Calculated properties

## amorphous phase of AlN, one Ne atom
transition-state theory on r²SCAN on r²SCAN+rVV10 geometries results
remark: not checked against measurements; a learned potential made the glass; uncertain by an order of magnitude or more; a real film may be far more permeable
log10 of the permeability in mol/(m s Pa) (dilute gas, 25 °C, median over 5 cells): -85.1
log10 of the permeability in mol/(m s Pa) (dilute gas, 200 °C, median over 5 cells): -59.0
log10 of the permeability in mol/(m s Pa) (dilute gas, 400 °C, median over 5 cells): -45.7

## bare Mo(110) surface, reaction MoO2(acac)2 → MoO(acac)2* + O* (MoO2(acac)2 = bis(acetylacetonato)dioxomolybdenum) at a full inhibitor layer of bis(dimethylamino)dimethylsilane (bound by SiMe2(NMe2)2 → SiC6H17N2* + ½ H2; 2.0 per nm²), lateral cell area 1.54 nm², under 10 Pa of gas
transition-state theory on rev-vdW-DF2//r²SCAN+rVV10 results
remark: not checked against measurements; from a constrained structure, not a true saddle; the adsorbed precursor is ionized, so this holds only at about one per cell; the inhibitors move aside, over an unknown barrier; the product can fall back, so it assumes a further step that takes 1 s; the rate leaves out the wait in a deeper state, so may be far too fast; the top may be a constrained point on the way into the layer; with estimated vibrations
log10 of the net rate per site in s⁻¹, ignoring competing reactions (150 °C): -9.6
log10 of the net rate per site in s⁻¹, ignoring competing reactions (250 °C): -11.3
log10 of the net rate per site in s⁻¹, ignoring competing reactions (350 °C): -12.5